Computed values

1. single In adatom on suspended graphene with a 555-777 divacancy (3 pentagons, 3 heptagons), transition-state structure for through-plane migration across the sheet: r²SCAN+rVV10 (remark: the spin state depends on the k-mesh) In magnetic moment (Hirshfeld) 0.03 μ_B, spin moment of the whole cell (N↑ − N↓) 0.92 μ_B
2. NH3 adsorbed on hydroxylated wurtzite ZnO(0001), with 5.6 bridging OH per nm², coverage 0.92 per nm², intact: r²SCAN+rVV10 (remark: not checked against measurements; the slab has an unscreened polarization field; a bond of the surface opens) energy of adsorption, negative when adsorption is favorable -1.08 eV
3. two-atom system of uncharged Na and W in free space, most stable electronic state found, E = 0 for the dissociated atoms: scalar-relativistic ωB97M-V (remark: not checked against measurements; lacks spin-orbit coupling, which matters here) interaction energy ΔE_int at 0.9 Å 143.9 eV, interaction energy ΔE_int at 1 Å 95.13 eV, interaction energy ΔE_int at 1.1 Å 63.35 eV, interaction energy ΔE_int at 1.2 Å 41.90 eV, interaction energy ΔE_int at 1.3 Å 28.00 eV, interaction energy ΔE_int at 1.4 Å 18.81 eV
4. surface reaction Mo(CH₂CHCHCH₂)₂(CH₂CHCCH₂)_ads → Mo(CH₂CHCHCH₂)₂_ads + CH₂CHCCH₂_ads over Mo(110): rev-vdW-DF2 (remark: this method missed its lab check; only an estimate, as no saddle converged; further bonds break past the saddle) forward activation barrier from the adsorbed reactant 0.38 eV
5. gaseous (ethyldimethylamine)trihydridoaluminium (AlH3(NEtMe2)), C atom (bonded to 2 H, N and C), isolated molecular species: PBEsol ΔSCF on r²SCAN+rVV10 geometries (remark: its lab check passed, but lacked some of these elements) C 1s BE (vs. E_vac, one-point calibration to experiment) 292.08 eV, carbon 1s core-electron binding energy shift (ΔCEBE) from C bonded to 4 H in gaseous CH₄ 1.24 eV
6. interstitial O in amorphous In-Ga-Zn oxide (In:Ga:Zn = 10:1:1), at a site where it rests at charge 0 as a peroxide ion, with O bonded to Ga at 1.86 Å, In at 2.40 Å, and O bonded to Zn at 2.19 Å, In at 2.20 Å, In at 2.22 Å: HSE (remark: a learned potential made the glass; not checked against measurements, and a related check on crystals missed; a single hole may be bound too weakly; one site in one model) (−/0) thermodynamic transition level below the conduction band edge 1.08 eV, (2−/−) thermodynamic transition level below the conduction band edge 0.75 eV, acceptor ionization energy (−/0) 1.14 eV, (2−/−) thermodynamic transition level above the valence band edge 1.48 eV
7. pyridine adsorbed on Si(100)-(2×1), with one OH and one H on each dimer, and every OH on the same side of the row, coverage 0.85 per nm², intact: rev-vdW-DF2//r²SCAN+rVV10 (remark: not checked against measurements) energy of adsorption, negative when adsorption is favorable -0.71 eV
8. amorphous Si₃N₄ with surface densities of 4.3 NH₂ and 4.3 NH per nm², reaction [C5H7O2]* + Hf(OtBu)4 → OtBu* + [C5H7O2]Hf(OtBu)3 (Hf(OtBu)4 = tetrakis(tert-butoxo)hafnium) at a full inhibitor layer of acetylacetone (enol) (bound by Hacac + NH2* → C5H7O2* + NH3; 3.4 per nm²), less one molecule per cell,, lateral cell area: 1.16 nm²: HSE06-D3(BJ)//r²SCAN+rVV10 (remark: not checked against measurements; from a constrained structure, not a true saddle; its edge-sharing tetrahedra may be unusually reactive; one patch of a glass that a learned potential made; the slab has a lower form) transition-state energy relative to the separated reactants 3.99 eV
9. an adlayer of acac on Sc/Si-terminated ScSi(010) (axes c < a < b), 1.6 nm² cell, acac: acetylacetonate: r²SCAN+rVV10//rev-vdW-DF2 (remark: not checked against measurements; the program warned about an electronic state; may be far too high, as forms that rebuild the surface were set aside) adlayer energy of formation normalized per adsorbate, 4.4 adsorbates per nm², reference gases CH₄, H₂O and H₂ 3.70 eV
10. perovskite (SrTiO₃)_4 containing 1 substitutional Zn at Sr positions, stress-free, space group Pm: DFT-LDA (remark: not checked against measurements) calculated energy gap 2.35 eV
11. wurtzite Al₀.₇₅Sc₀.₂₅N co-doped with Ca (8.33% of cation sites) and Zr (8.33% of cation sites), cell and ions relaxed to zero stress, single Al₂₈Sc₁₂Zr₄Ca₄N₄₈ SQS cell: r²SCAN+rVV10 mean atomic charge of Al from Bader analysis 2.49 e, mean atomic charge of Zr from Bader analysis 2.29 e, mean atomic charge of Sc from Bader analysis 1.89 e, mean atomic charge of Ca from Bader analysis 1.43 e, mean atomic charge of N from Bader analysis -2.23 e
12. gas-phase dissociative ionization e⁻ + CH2=CMeCOOMe → CH3OC(O)CCH2 + CH3⁺ + 2 e⁻, parent molecule: methyl methacrylate: CCSD(T)//ωB97X-D3(BJ) thermochemical threshold at 0 K 14.20 eV
13. aqueous half-reaction [Co(NH3)6]³⁺ + e⁻ ⇌ [Co(NH3)6]²⁺: ωB97M-V/C-PCM//B3LYP-D4 with no outer waters and a literature proton hydration energy (remark: the same calculation in ωB97M-V/SMD missed its lab check) standard reduction potential vs. SHE 0.85 V
14. reaction MoH2Cp2* + H* → MoHCp2* + H2* on Si-terminated tetragonal MoSi2(112): RPBE//rev-vdW-DF2 (remark: this method puts whole depositions too far uphill) reaction energy with each species adsorbed separately 0.51 eV
15. amorphous oxide with a metal composition of In:Ga:Zn = 5:1:6, O atom (bonded to 2 In and 2 Zn; 2.83 Å from the defect) at an O vacancy (charge +2; the missing O was bonded to 2 In and 1 Zn; nearest metals Zn at 2.1 Å, In at 2.4 Å, In at 2.4 Å, Zn at 3.0 Å and In at 3.3 Å): r²SCAN (remark: not checked against measurements; a learned potential made the glass; includes a lasting rearrangement of the glass; without the cell's charged background, about 0.2 eV higher per unit of positive charge; with the core hole its sign may differ) initial-state contribution to the O 1s binding energy shift from the average over O atoms in the defect-free film 0.45 eV, initial-state contribution to the O 1s binding energy shift, referenced to the same atom with no defect present 0.61 eV
16. BO adsorbed on Si-terminated PtSi(011) (axes b < a < c): rev-vdW-DF2 net atoms-in-molecules (AIM) charge of the adsorbate -0.42 e, adsorption-induced work function change at a coverage of one adsorbate per 1.58 nm² 0.00 eV, highest-frequency harmonic mode of the adsorbate 1250 cm^-1
17. aqueous [TiO(H2P2O7)(H2O)3], distorted octahedral, singlet, ligand bound by 2 phosphoryl O, protonated at phosphoryl O ×2; ligand, in any protonation state: pyrophosphate: ωB97M-V/SMD//B3LYP-D4 with no outer waters lowest Wiberg bond order from Ti to the ligand's phosphoryl O 0.53, highest Wiberg bond order from Ti to the ligand's phosphoryl O 0.54, Ti–oxo bond order (Wiberg) 2.01, lowest Wiberg index between titanium and an aqua ligand 0.13, greatest Ti–O_w Wiberg index among the water ligands 0.35
18. clean Ru(0001), reaction [CHO2]* + Ru(tmm)(CO)3 → [CHO2]Ru(tmm)(CO)2* + CO (Ru(tmm)(CO)3 = tricarbonyl(trimethylenemethane)ruthenium) at a full inhibitor layer of HCOOH (bound by HCOOH → CHO2* + ½ H2; 7.6 per nm²), lateral cell area: 1.57 nm²: rev-vdW-DF2//r²SCAN+rVV10 (remark: not checked against measurements) reaction energy to the adsorbed products, relative to the separated reactants 1.15 eV, energy of the separated products relative to the separated reactants 1.33 eV
19. gaseous AlCl, name: aluminium monochloride: B2GP-PLYP-D3(BJ)//ωB97X-D3(BJ) IE_v 9.24 eV, adiabatic ionization energy (AIE) 9.13 eV
20. Co in P63/mmc, free-standing 1.78 nm thick (0001) film, 9 atomic layers, 300 K, current along [1-100]: GGA-PBEsol (remark: not checked against measurements) width-normalized ballistic conductance at ΔE_F = -0.2 eV 25.9 G₀/nm, width-normalized ballistic conductance at ΔE_F = -0.1 eV 25.8 G₀/nm, width-normalized ballistic conductance at ΔE_F = +0.1 eV 27.0 G₀/nm, width-normalized ballistic conductance at ΔE_F = +0.2 eV 27.8 G₀/nm
21. gaseous AsS, name: arsenic monosulfide: binary-encounter-Bethe (BEB) theory on Hartree-Fock orbitals with an ωB97M-V threshold (remark: not checked against measurements) total ionization cross section at an incident electron energy of 50 eV 7.64 Å², total ionization cross section at an incident electron energy of 70 eV 7.54 Å², total ionization cross section at an incident electron energy of 100 eV 6.91 Å², total ionization cross section at an incident electron energy of 200 eV 5.03 Å², total ionization cross section at an incident electron energy of 500 eV 2.76 Å², total ionization cross section at an incident electron energy of 1000 eV 1.62 Å²
22. dissociative electron attachment to gas-phase CH₃Br yielding Br⁻ and CH₃: ωB97M-V//ωB97X-D3(BJ) (remark: not checked against measurements) thermochemical threshold at 0 K -0.33 eV
23. zinc-blende Si₀.₅Ge₀.₅, Si vacancy complexed with a substitutional B impurity at the Ge site, an ordered alloy, charge -1, spin 1, about C3v symmetry, nucleus: Si with 4 Ge at 2.40 to 2.42 Å, 2.42 Å from the atom with the most spin, mean of 6 alike: PBEsol on HSE06 geometries (remark: the ground state is unsure; the isotropic part lacks core polarization) A_iso(²⁹Si) -13.1 MHz, ²⁹Si dipolar hyperfine coupling T (A∥ = a_iso + 2T) -2.84 MHz
24. CaBe2Ge2-type Pd₂Sb₂Sr, structure optimized with r2SCAN: r²SCAN + Boltzmann transport with a constant mean free path (remark: not checked against measurements) [ρ(B) − ρ(0)]/ρ(0) (orbital, B ⊥ J, mean of three axes, Bλ = 100 T nm) 3.2 %, [ρ(B) − ρ(0)]/ρ(0) (orbital, B ⊥ J, mean of three axes, Bλ = 1000 T nm) 63 %, longitudinal orbital MR (three-axis average, field × mean free path = 100 T nm) 1.4 %, longitudinal orbital MR (three-axis average, field × mean free path = 1000 T nm) 16 %
25. SiHFClI⁻(g) → SiHFCl⁻(g) + I(g): ωB97M-V//ωB97X-D3(BJ) (remark: not checked against measurements) 0 K dissociation energy 1.84 eV
26. aqueous half-reaction [VOCl2(H2O)3] + H⁺ + e⁻ ⇌ [VCl2(OH)(H2O)3]: ωB97M-V/SMD//B3LYP-D4 with 12 explicit outer waters (remark: the method's mean absolute error on like measurements is 0.19 V) standard reduction potential vs. SHE 0.58 V
27. reaction Ta((CH3)3CN)(N(CH3)2)(NH)* → Ta((CH3)3CN)(N(CH3)2)* + NH* on N-terminated ε-TaN(10-11): rev-vdW-DF2 breaking Ta-N bond distance at the TS 2.54 Å, magnitude of the TS imaginary frequency with the slab atoms held fixed 60 cm^-1, net Bader charge of the adsorbate at the transition state -0.43 e, ZPE difference between transition state and initial state -0.02 eV
28. surface dissociation step TiHNF* + * → TiNF* + H* on N/Ti-terminated TiN(100): optB88-vdW//rev-vdW-DF2 (remark: this method puts whole depositions too far uphill) reaction energy with each species adsorbed separately 1.19 eV
29. chlorine transfer from adsorbed SiClN(C(CH₃)(NCH₃))(CH₃) to the Ni/Si-terminated NiSi(111) surface leaving adsorbed SiN(C(CH₃)(NCH₃))(CH₃): harmonic transition-state theory on optB88-vdW//rev-vdW-DF2 (remark: the same calculation in rev-vdW-DF2 missed its lab check on barriers; the surface itself rearranges) log10(k_1/s⁻¹), forward step, T = 200 °C 11.1, log10(k_1/s⁻¹), forward step, T = 300 °C 11.5, log10(k_1/s⁻¹), forward step, T = 400 °C 11.8, log10 of the reverse rate coefficient in s⁻¹ per surface site at 300 °C, for unit coverages of the reacting species 3.8
30. RuH(PF₃)₄ + H⁺ + 2e⁻ channel in the electron ionization of gas-phase RuH₂(PF₃)₄: r²SCAN-D4//ωB97X-D3(BJ) (remark: not checked against measurements) thermochemical threshold at 0 K 16.72 eV
31. gas-phase reaction W(NEt2)5 → WH(NEt2)4 + EtN=CHMe: transition-state theory on PBE0-D3(BJ) (remark: not checked against measurements) lg(k∞/s⁻¹) at T = 200 °C -4.6, lg(k∞/s⁻¹) at T = 300 °C -1.4, lg(k∞/s⁻¹) at T = 400 °C 0.8
32. amorphous Al₂O₃ film surface with an areal OH density of 7.2/nm², reaction [C4H10O3P]* + Mo(cht)(CO)3 → [C4H10O3P]Mo(cht)(CO)2* + CO (Mo(cht)(CO)3 = tricarbonyl(cycloheptatriene)molybdenum) at a full inhibitor layer of butylphosphonic acid (bound by BuPO3H2 + OH* → PC4H10O3* + H2O; 5.4 per nm²), lateral cell area: 1.11 nm²: HSE06-D3(BJ)//r²SCAN+rVV10 (remark: not checked against measurements; one patch of a glass that a learned potential made; the reference layer relaxed to a lower form; the slab has a lower form) reaction energy to the adsorbed products, relative to the separated reactants 1.98 eV, energy of the separated products relative to the separated reactants 2.01 eV